First-principles data

cyclo[CCCH2CH2CHCHCH2CH2]* → cyclo[CCCH2CH2CHCHCH2CH]* + H* on Ru(0001) by rev-vdW-DF2 (remark: this method missed its lab check) → activation barrier from the adsorbed reactant 0.29 eV
free pair of neutral zirconium and tantalum atoms, lowest electronic state found, relative to the separate atoms by scalar-relativistic ωB97M-V (remark: not checked against measurements; lacks spin-orbit coupling, which matters here) → interaction energy (1.1 Å apart) 134.0 eV, interaction energy (1.2 Å apart) 83.04 eV, interaction energy (1.3 Å apart) 50.70 eV, interaction energy (1.4 Å apart) 30.13 eV, interaction energy (1.5 Å apart) 17.13 eV, interaction energy (1.6 Å apart) 9.072 eV